Computed values

intermetallic Li2ScTa (#25), -0.75% uniaxial strain parallel to [100] by vdW-DF2 → Fermi-surface average of v_F 2.850 10⁵ m/s, strain energy per atom 0.215 meV/atom, uniaxial stress (+ tensile, − compressive) -0.673 GPa